Calculated properties

| Formula | Space group | System | Method | Result |
|---|---|---|---|---|
| Cu2CdSnTe2S2 | C2 | - | r2SCAN+rVV10 | heat of formation -0.36 eV per atom |
| Mn5B3 | I4/mcm, no. 140 | - | r2SCAN+DMFT at 600 K with a fixed double counting, paramagnetic | DMFT gap in the paramagnetic phase 0.0 eV; largest equal-time local moment along one axis in DMFT 2.13 μ_B; largest long-time local moment (z component, paramagnetic DMFT) 0.90 μ_B |
| ZrAs (zirconium monoarsenide) | Fm-3m, no. 225 | (100) surface | r2SCAN | γ_surf 0.66 J m-2 |
| Sr2Pd3 | Cmce, no. 64 | - | r2SCAN | heat of formation -0.65 eV per atom |